Simulation summary

compound, case, theory, remark, avg. energy of the Hf d level in the CB (vs. VBM) [eV], energy above the valence band edge of the bottom of the conduction-band Hf d level [eV], "top of the Hf d states in the conduction band, measured from the valence band maximum [eV]", filling fraction of the Hf d band within the conduction band [%], proportion of the hafnium d level in the conduction band residing on hafnium [%]
Zn2SnO4 (P4122) with Hf on 3.12% of the Zn sites (7.7×10²⁰ cm⁻³), "periodic array of neutral dopants, site beside 6 O, at the undoped r2SCAN lattice, no spin-orbit coupling", r²SCAN, not checked against measurements, 5.09, 4.75, 5.60, 0.0, 37